Calculated properties

amorphous oxide of In and Ga in the atomic ratio 1:5, Ga atom (bonded to 4 O; 2.90 Å from the defect) at interstitial H (charge -1; as a hydroxyl; nearest metals Ga at 2.5 Å, In at 2.7 Å, Ga at 2.7 Å, Ga at 2.9 Å and Ga at 2.9 Å); LAK on r2SCAN geometries (remark: such values missed their lab check; a learned potential made the glass; metals trap two of the electrons, and in HSE06 such forms are almost never as stable as charge +1); ⁷¹Ga quadrupolar coupling constant C_Q 15.5 MHz
amorphous oxide of Ga and Zn in the atomic ratio 5:1, Ga atom (with a share of the trapped electrons; neighbours O at 1.81, 1.98 and 2.02 Å; nearest metal Ga at 2.32 Å; 2.51 Å from the defect) at an O vacancy holding one H (charge -1; as H on metal; the missing O was bonded to 3 Ga; nearest metals Ga at 1.8 Å, Ga at 1.8 Å, Ga at 2.5 Å, Ga at 3.4 Å and Ga at 3.7 Å); HSE06 on r2SCAN geometries (remark: such values missed their lab check; a learned potential made the glass; metals trap two of the electrons); ⁷¹Ga quadrupolar coupling constant C_Q -37.9 MHz; asymmetry parameter of the nuclear quadrupole interaction 0.34
amorphous In-Ga-Zn-O (In:Ga:Zn = 1:4:1), Ga atom (bonded to 4 O; 3.22 Å from the defect) at an O vacancy (charge +2; the missing O was bonded to 2 Ga and 1 Zn; nearest metals Ga at 2.2 Å, Zn at 2.5 Å, Ga at 2.9 Å, Ga at 3.0 Å and Ga at 3.2 Å); HSE06 on r2SCAN geometries (remark: such values missed their lab check; a learned potential made the glass; includes a lasting rearrangement of the glass); ⁷¹Ga quadrupolar coupling constant C_Q -25.3 MHz
amorphous In-Ga-Zn-O (In:Ga:Zn = 2:3:1), Ga atom (with a share of the trapped electrons; neighbours O at 1.84, 1.90 and 1.91 Å; nearest metal Ga at 2.43 Å; 4.59 Å from the defect) at an O vacancy holding one H (charge -1; as H on metal; the missing O was bonded to 2 In and 1 Ga; nearest metals In at 1.6 Å, Ga at 2.4 Å, In at 2.4 Å, Ga at 2.8 Å and Zn at 3.1 Å); r2SCAN (remark: such values missed their lab check; a learned potential made the glass; metals trap two of the electrons, and in HSE06 such forms are almost never as stable as charge +1); ⁷¹Ga quadrupolar coupling constant C_Q -29.0 MHz; asymmetry parameter of the nuclear quadrupole interaction 0.24
amorphous In-Ga-Zn-O (In:Ga:Zn = 1:3:6), Ga atom (bonded to 4 O at 1.83 to 1.86 Å), defect-free, quenched sample 8; LAK on r2SCAN geometries (remark: such values missed their lab check; a learned potential made the glass); ⁷¹Ga quadrupolar coupling constant C_Q -7.2 MHz
amorphous oxide of In and Ga in the atomic ratio 1:2, Ga atom (bonded to 4 O; 3.77 Å from the defect) at interstitial H (charge -1; as H on metal; nearest metals Ga at 1.5 Å, Ga at 2.5 Å, Ga at 3.0 Å, Ga at 3.1 Å and Ga at 3.3 Å); HSE06 on r2SCAN geometries (remark: such values missed their lab check; a learned potential made the glass; usually not the lowest form at this charge); ⁷¹Ga quadrupolar coupling constant C_Q -28.5 MHz
amorphous oxide of Ga and Zn in the atomic ratio 1:1, Ga atom (bonded to 4 O at 1.81 to 1.92 Å) (the 2nd highest in coupling of 6 such), defect-free, quenched sample 3; LAK on r2SCAN geometries (remark: such values missed their lab check; a learned potential made the glass); ⁷¹Ga quadrupolar coupling constant C_Q 14.0 MHz
non-crystalline Ga2O3, Ga atom (bonded to 4 O; 2.99 Å from the defect) at interstitial H (charge -1; as H on metal; nearest metals Ga at 1.5 Å, Ga at 2.2 Å, Ga at 2.7 Å, Ga at 2.8 Å and Ga at 2.9 Å); r2SCAN (remark: such values missed their lab check; a learned potential made the glass; usually not the lowest form at this charge); ⁷¹Ga quadrupolar coupling constant C_Q 6.4 MHz; asymmetry parameter of the nuclear quadrupole interaction 0.86
amorphous In-Ga-Zn oxide (In:Ga:Zn = 3:2:1), Ga atom (bonded to 4 O at 1.84 to 1.88 Å), defect-free, quenched sample 6; LAK on r2SCAN geometries (remark: such values missed their lab check; a learned potential made the glass; the sign means little, as η is near 1); ⁷¹Ga quadrupolar coupling constant C_Q -13.6 MHz
amorphous In-Ga-Zn oxide (In:Ga:Zn = 4:1:1), Ga atom (bonded to 4 O; 2.79 Å from the defect) at an O vacancy holding two H (charge +2; as one H on metal and a hydroxyl; the missing O was bonded to 3 In and 1 Zn; nearest metals In at 2.1 Å, In at 2.3 Å, Zn at 2.3 Å, In at 2.6 Å and Ga at 3.3 Å); LAK on r2SCAN geometries (remark: such values missed their lab check; a learned potential made the glass); ⁷¹Ga quadrupolar coupling constant C_Q -20.0 MHz
amorphous In-Ga-Zn-O (In:Ga:Zn = 1:3:2), Ga atom (bonded to 4 O; 2.53 Å from the defect) at an O vacancy (charge +2; the missing O was bonded to 1 In and 2 Ga; nearest metals Ga at 2.4 Å, In at 2.5 Å, Ga at 2.5 Å, Zn at 2.9 Å and Zn at 3.3 Å); r2SCAN (remark: such values missed their lab check; a learned potential made the glass); ⁷¹Ga quadrupolar coupling constant C_Q -29.6 MHz; asymmetry parameter of the nuclear quadrupole interaction 0.63
amorphous In-Ga-Zn-O (In:Ga:Zn = 1:1:4), Ga atom (bonded to 4 O; 3.69 Å from the defect) at interstitial H (charge +1; as a hydroxyl; nearest metals Zn at 2.4 Å, In at 2.5 Å, Zn at 2.5 Å, In at 2.6 Å and Zn at 2.7 Å); LAK on r2SCAN geometries (remark: such values missed their lab check; a learned potential made the glass; includes a lasting rearrangement of the glass); ⁷¹Ga quadrupolar coupling constant C_Q -27.3 MHz
amorphous oxide of Ga and Zn in the atomic ratio 2:1, Ga atom (bonded to 5 O; to 4 O without the defect; 3.70 Å from the defect) at interstitial H (charge -1; as H on metal; nearest metals Ga at 1.6 Å, Zn at 1.8 Å, Ga at 3.0 Å, Ga at 3.1 Å and Ga at 3.2 Å); r2SCAN (remark: such values missed their lab check; a learned potential made the glass; usually not the lowest form at this charge; includes a lasting rearrangement of the glass); ⁷¹Ga quadrupolar coupling constant C_Q 15.0 MHz; asymmetry parameter of the nuclear quadrupole interaction 0.39
amorphous oxide of In and Ga in the atomic ratio 2:1, Ga atom (neighbours O at 1.83, 1.89 and 1.90 Å; H at 1.53 Å; nearest metal Ga at 2.88 Å; 1.53 Å from the defect) at interstitial H (charge -1; as H on metal; nearest metals Ga at 1.5 Å, In at 2.5 Å, Ga at 2.6 Å, Ga at 3.1 Å and In at 3.4 Å); HSE06 on r2SCAN geometries (remark: such values missed their lab check; a learned potential made the glass; usually not the lowest form at this charge; includes a lasting rearrangement of the glass); ⁷¹Ga quadrupolar coupling constant C_Q -29.8 MHz; asymmetry parameter of the nuclear quadrupole interaction 0.27
amorphous In-Ga-Zn-O (In:Ga:Zn = 2:1:3), Ga atom (bonded to 4 O; 2.96 Å from the defect) at an O vacancy holding one H (charge -1; as H on metal; the missing O was bonded to 1 In and 3 Zn; nearest metals In at 1.6 Å, Zn at 2.0 Å, Zn at 2.0 Å, Zn at 2.2 Å and Zn at 3.1 Å); LAK on r2SCAN geometries (remark: such values missed their lab check; a learned potential made the glass; it may ionize in a larger cell; metals trap two of the electrons, and in HSE06 such forms are almost never as stable as charge +1); ⁷¹Ga quadrupolar coupling constant C_Q -15.6 MHz
amorphous oxide of In and Ga in the atomic ratio 1:1, Ga atom (bonded to 4 O; 1.79 Å from the defect) at an O vacancy (charge +2; the missing O was bonded to 1 In and 2 Ga; nearest metals Ga at 1.7 Å, Ga at 1.8 Å, In at 2.1 Å, Ga at 2.9 Å and Ga at 3.2 Å); r2SCAN (remark: such values missed their lab check; a learned potential made the glass; includes a lasting rearrangement of the glass); ⁷¹Ga quadrupolar coupling constant C_Q -12.3 MHz; asymmetry parameter of the nuclear quadrupole interaction 0.72